Computed values

Calculations on Hg3O2Cl2 [No. 14] with r2SCAN meta-GGA yield a ρ of 8.43 g/cc, an energy above the convex hull of competing phases of 9 meV/atom and a cohesive energy of the solid of 1.96 eV/atom. Experimentally, it has a density of 8.53 g/cm³ (monoclinic, black form).
Calculations on Pd5Te [C2/m] with r2SCAN meta-GGA yield a ρ of 11.25 g/cc, an energy above the convex hull of competing phases of -16 meV/atom, a cohesive energy of the solid of 4.00 eV/atom and an electronic density of states at the Fermi level N(EF) of 0.52 per eV per atom.
With r2SCAN+rVV10, we obtain for Ge2Te3 [P-31m] a ρ of 5.95 g/cc, an energy above the convex hull of competing phases of 19 meV/atom, a cohesive energy of the solid of 3.16 eV/atom and an electronic density of states at the Fermi level N(EF) of 0.39 per eV per atom.
Calculations on Ni2TiSn [Fm-3m] with DFT (PBEsol) yield a ρ of 8.56 g/cc, an energy above the convex hull of competing phases of 36 meV/atom and an electronic density of states at the Fermi level N(EF) of 0.62 per eV per atom. Measurements on it find a density of 8.35 g/cm³ (AlCu2Mn type, powder, X-ray density).
With r2SCAN+rVV10, we obtain for KSb2Se4 [P-1] a ρ of 4.85 g/cc, an energy above the convex hull of competing phases of -3 meV/atom and a cohesive energy of the solid of 3.04 eV/atom.
With r2SCAN meta-GGA, we obtain for the strontium calcium tungsten oxide Sr2CaWO6 [No. 87] a ρ of 5.94 g/cc, an energy above the convex hull of competing phases of 17 meV/atom and a cohesive energy of the solid of 6.11 eV/atom.
Calculations on calcium orthostannate [No. 55] with r2SCAN+rVV10 yield a ρ of 4.84 g/cc, an energy above the convex hull of competing phases of -24 meV/atom and a cohesive energy of the solid of 5.56 eV/atom.
Calculations on intermetallic AgZn2Al [No. 166] with r2SCAN meta-GGA yield a ρ of 7.12 g/cc, an energy above the convex hull of competing phases of 38 meV/atom, a cohesive energy of the solid of 2.34 eV/atom and an electronic density of states at the Fermi level N(EF) of 0.26 per eV per atom.
Calculations on Cu2HgGeTe2S2 [No. 5] with r2SCAN+rVV10 yield a ρ of 6.32 g/cc, an energy above the convex hull of competing phases of 55 meV/atom and a cohesive energy of the solid of 3.26 eV/atom.
Calculations on intermetallic ZrNiIr [No. 194] with r2SCAN meta-GGA yield a ρ of 12.66 g/cc, an energy above the convex hull of competing phases of -10 meV/atom, a cohesive energy of the solid of 6.51 eV/atom and an electronic density of states at the Fermi level N(EF) of 0.53 per eV per atom.
With r2SCAN meta-GGA, we obtain for the manganese cobalt aluminum boride Mn2CoAl2B2 [No. 65] a ρ of 5.72 g/cc, an energy above the convex hull of competing phases of 18 meV/atom, a cohesive energy of the solid of 4.82 eV/atom and an electronic density of states at the Fermi level N(EF) of 0.37 per eV per atom.
Calculations on intermetallic GdRhZn [No. 62] with r2SCAN+rVV10 yield a ρ of 9.65 g/cc, an energy above the convex hull of competing phases of -28 meV/atom, a cohesive energy of the solid of 4.63 eV/atom and an electronic density of states at the Fermi level N(EF) of 0.46 per eV per atom.
With r2SCAN meta-GGA, we obtain for PuCu5Al7 [Imm2] a ρ of 6.54 g/cc, an energy above the convex hull of competing phases of -9 meV/atom, a cohesive energy of the solid of 4.03 eV/atom and an electronic density of states at the Fermi level N(EF) of 0.30 per eV per atom.
With r2SCAN+rVV10, we obtain for intermetallic Zr5In4Al [No. 123] a ρ of 7.39 g/cc, an energy above the convex hull of competing phases of 11 meV/atom, a cohesive energy of the solid of 4.88 eV/atom and an electronic density of states at the Fermi level N(EF) of 0.58 per eV per atom.
With r2SCAN meta-GGA, we obtain for the iridium tin boride Ir7Sn4B3 [No. 176] a ρ of 14.53 g/cc, an energy above the convex hull of competing phases of -18 meV/atom, a cohesive energy of the solid of 6.12 eV/atom and an electronic density of states at the Fermi level N(EF) of 0.39 per eV per atom.
Calculations on the strontium lead oxide Sr9Pb3O2 [No. 164] with r2SCAN meta-GGA yield a ρ of 5.51 g/cc, an energy above the convex hull of competing phases of 46 meV/atom and a cohesive energy of the solid of 3.46 eV/atom.